Calculated properties

tetragonal SrTiO3 (space group I4/mcm), Hg on Ti's site, charge -1, spin 1/2, about C1 symmetry, nucleus: Ti with 6 O at 1.87 to 2.08 Å, 3.93 Å from the atom with the most spin / DFT-HSE06 (remark: this charge is never the stable one; some of the distortion may be the host's own) / isotropic HFCC of titanium-47: -7.18 MHz / A_dip(⁴⁷Ti) (A∥ = A_iso + 2A_dip): -1.61 MHz / quadrupole coupling constant eQV_zz/h for titanium-47: -20.3 MHz / asymmetry of the EFG tensor: 0.22 / site spin magnetisation (Voronoi-cell integration): 0.013 electrons / local s-channel spin population (PAW-sphere projection): 0.002 electrons